Calculations on Pd4PtIn in Cmmm with DFT (r2SCAN) yield an electric field gradient V$_{zz}$ at In of 1.29 ×10²¹ V/m², a (V$_{xx}$ − V$_{yy}$)/V$_{zz}$ at the In site of 0.34, an In quadrupolar coupling constant C$_{Q}$ (absolute value) of 24.0 MHz and a highest In NQR frequency of 3.97 MHz.